* TiNbPd4Al2 in P-3m1, 2 + 2 superlattice: r²SCAN density of states within about 0.4 eV of the Fermi energy 0.552 states/eV per atom
* CuInSeS in I212121, 1 + 1 superlattice: r²SCAN avg. distance from S to its 4 NNs 2.402 Å
* LiPdAu in Imma, 1/1 superlattice: r²SCAN density of states within about 0.4 eV of the Fermi energy 0.342 states/eV per atom
* SiS2 (silicon disulfide), two-dimensional structure: HSE06+D3 a 3.260 Å, average nearest-neighbour interatomic distance 2.290 Å, geometric thickness (center to center of the outermost atoms) 2.608 Å
* NdCo2Cd in Pmma: GAM net magnetic moment μ 1.58 μB per atom
* CaMgGeSiN4 in I-4, 1/1 superlattice: r²SCAN cell volume per atom 11.8 A^3/atom
* Al2SeSBrCl in Pm, 2 + 2 superlattice: HSE06+D3 50th-percentile optical transition energy 8.652 eV
* LaWN2 in P4/mmm: PBEsol density of states within about 0.4 eV of the Fermi energy 0.333 states/eV per atom, Hill-averaged shear modulus GH 129.1 GPa, polycrystalline Young's modulus (Hill) 319.8 GPa, C11 605.9 GPa, C12 154.5 GPa, C13 94.25 GPa